{"compound": "MgAgSr2", "space_group": "Amm2", "method": "PBEsol", "lowest q = 0 optical phonon frequency ν_opt (minus sign if imaginary) [cm^-1]": 69.60}
{"compound": "Na4H4TeS3", "space_group": "Cm", "method": "MACE-MPA-0+D3(BJ) (machine-learned potential)", "lowest q = 0 optical phonon frequency ν_opt (minus sign if imaginary) [cm^-1]": 15.95}
{"compound": "Pb4GeSe2Te3", "space_group": "R3m", "method": "PET-OMat-S (machine-learned potential)", "lowest q = 0 optical phonon frequency ν_opt (minus sign if imaginary) [cm^-1]": 11.45}
{"compound": "SnTi2", "space_group": "P6_3/mmc", "method": "PET-MAD-S 1.6 (machine-learned potential)", "lowest q = 0 optical phonon frequency ν_opt (minus sign if imaginary) [cm^-1]": 108.9}
{"compound": "BiLuO3", "space_group": "R-3", "system": "at 2 gigapascals", "method": "r²SCAN", "lowest q = 0 optical phonon frequency ν_opt (minus sign if imaginary) [cm^-1]": 103.2, "average ε∞": 5.135, "directionally averaged long-wavelength refractive index": 2.266, "optical birefringence (extraordinary minus ordinary)": -0.054}
{"compound": "Al2In3P3As2", "space_group": "R3m", "system": "at 1.5 gigapascals", "method": "PBE0", "lowest q = 0 optical phonon frequency ν_opt (minus sign if imaginary) [cm^-1]": 39.71}
{"compound": "ZrScP", "space_group": "P4/nmm", "method": "MACE-MPA-0 (machine-learned potential)", "lowest q = 0 optical phonon frequency ν_opt (minus sign if imaginary) [cm^-1]": 127.6}
{"compound": "WMoNaCs3O8", "space_group": "P3m1", "method": "PBEsol", "lowest q = 0 optical phonon frequency ν_opt (minus sign if imaginary) [cm^-1]": 27.45}
{"compound": "AlZnRbBr6", "space_group": "P312", "method": "HSE06", "lowest q = 0 optical phonon frequency ν_opt (minus sign if imaginary) [cm^-1]": 45.56}
{"compound": "Nb3Ta3As3Sb2P", "space_group": "C2", "system": "-0.75% (001) biaxial strain", "method": "PET-MAD-S 1.6+D3(BJ) (machine-learned potential)", "lowest q = 0 optical phonon frequency ν_opt (minus sign if imaginary) [cm^-1]": 84.18}
{"compound": "Na2CdSnTe4", "space_group": "I-4", "method": "PBEsol", "lowest q = 0 optical phonon frequency ν_opt (minus sign if imaginary) [cm^-1]": 21.29}
{"compound": "ZnAgRbS2", "space_group": "C2/c", "system": "keeping the RbNaZnS2 lattice", "method": "r²SCAN", "lowest q = 0 optical phonon frequency ν_opt (minus sign if imaginary) [cm^-1]": 23.41, "average ε∞": 5.094, "directionally averaged long-wavelength refractive index": 2.257}
{"compound": "ThNF", "space_group": "R-3m", "system": "(0001)-plane biaxial strain: +2.25%, cell clamped out of plane", "method": "r²SCAN", "lowest q = 0 optical phonon frequency ν_opt (minus sign if imaginary) [cm^-1]": 93.39}
{"compound": "Hf3Se4Te2", "space_group": "P-3m1", "method": "r²SCAN+D3(BJ)", "lowest q = 0 optical phonon frequency ν_opt (minus sign if imaginary) [cm^-1]": 17.16}
{"compound": "SnSr2Se3", "space_group": "P-3m1", "method": "PET-OMat-S (machine-learned potential)", "lowest q = 0 optical phonon frequency ν_opt (minus sign if imaginary) [cm^-1]": 39.80}
{"compound": "WLaN3", "space_group": "Pmc2_1", "system": "keeping the YWN3 lattice", "method": "r²SCAN", "lowest q = 0 optical phonon frequency ν_opt (minus sign if imaginary) [cm^-1]": 61.13, "average ε∞": 9.264, "directionally averaged long-wavelength refractive index": 3.044}